With PBEsol, we obtain for corundum-type Ti2O3 [R-3c] (remark: doubtful) a density of states within about 0.2 eV of the Fermi level of 0.425 states/eV per atom.
Calculations on B27 SiTi(100) (thickness t = 9.8 Å) with PBE yield a density of states within about 0.2 eV of the Fermi level of 0.577 states/eV per atom.
With PBE, we obtain for the (110) surface of rock-salt TaC [Fm-3m] (6.3 Å film) a density of states within about 0.2 eV of the Fermi level of 0.408 states/eV per atom.
Calculations on a (001)-oriented film of GeIr (around 9 Å in thickness) with LDA yield a density of states within about 0.2 eV of the Fermi level of 0.435 states/eV per atom.
Calculations on a (101) film of WSi2 (about 9 Å thick, with Ge for the outermost Si) with r²SCAN yield a density of states within about 0.2 eV of the Fermi level of 0.395 states/eV per atom.
With PBEsol, we obtain for SbTh(001) [Fm3̄m] (thickness t = 12.6 Å) a density of states within about 0.2 eV of the Fermi level of 0.795 states/eV per atom.
Calculations on a two-dimensional (2D) nanosheet of PtSe₃TeZr [Cm] (2 monolayers) with rev-vdW-DF2 yield a density of states within about 0.2 eV of the Fermi level of 0.249 states/eV per atom.
Calculations on CNTi₂(001) [Pmmn] (thickness t = 12.0 Å) with PBE yield a density of states within about 0.2 eV of the Fermi level of 0.306 states/eV per atom.
Calculations on IrO₂(100) [P4₂/mnm] (thickness t = 4.5 Å) with r2SCAN+rVV10 yield a density of states within about 0.2 eV of the Fermi level of 0.829 states/eV per atom.
Calculations on a (001)-oriented film of Cu₃Ni₂ (approx. thickness: 13 Å, orientation: {110} (parent cubic basis), substitution: Pt for outermost Ni) with PBE yield a density of states within about 0.2 eV of the Fermi level of 0.921 states/eV per atom.
With PBE, we obtain for AlCo(112̄0) [R3̄m] (thickness t = 8.1 Å) a density of states within about 0.2 eV of the Fermi level of 0.869 states/eV per atom, a spin polarisation near the Fermi level of -41.73 % and a largest spin moment on one atom of 1.163 μB.
Calculations on CrHfN₃Ti(010) [Imm2] (thickness t = 4.3 Å) with r²SCAN yield a density of states within about 0.2 eV of the Fermi level of 0.270 states/eV per atom, a spin polarisation near the Fermi level of -49.02 % and a largest spin moment on one atom of 3.278 μB.